Crystal & Symmetry & System & Method & Result \\
\hline
Pd5B & P21/c & (010) surface & RPA, on RPBE's structures & adsorption energy of H in the RPA -0.40 eV; adsorption energy of CO in the RPA -1.17 eV; adsorption energy of H less that of CO in the RPA 0.77 eV \\
ZnRhBa2(0001) slab & P63/mmc & - & RPA, on RPBE's structures & adsorption energy of H in the RPA -0.52 eV \\
NiPd3Hg4 & P4/mmm & (100) surface, sites: 1 & RPA, on RPBE's structures & adsorption energy of H in the RPA 0.03 eV; adsorption energy of O in the RPA 1.76 eV; adsorption energy of H less that of O in the RPA -1.73 eV \\
Zn2CuPt(112) slab & I4/mmm & sites: 1 & the study of adsorption in the RPA (on RPBE's orbitals and r²SCAN+rVV10's structures) & adsorption energy of H in the RPA -0.21 eV \\